Simulation summary

compound, symmetry, method, remark, electron effective mass [electron masses]
BGaP2, "P-4m2, No. 115", DFT (LDA), doubtful: the gap is so narrow that the bands may be inverted, 0.25